First-principles data

Task: estimate the r2SCAN meta-GGA result for CrB₃S₆ (No. 176).
Answer: formation energy -0.60 eV atom⁻¹

Q: What does r2SCAN meta-GGA give for Ca3WO6 (R-3)?
A: The G-modulus is 53 GPa and the E-modulus is 138 GPa.

Task: estimate the r²SCAN+U+rVV10 result for radium chromium tungsten oxide (Ra₃Cr₂WO₉) (No. 166).
Answer: maximum local moment m_max 2.29 μB, spontaneous magnetization 0.00 T and min(E_non-FM) − E_FM -120.9 meV per magnetic atom

Task: estimate the HSE06 hybrid DFT result for NiMn(BO₃)₂ (No. 148).
Answer: calculated band-gap energy 3.23 eV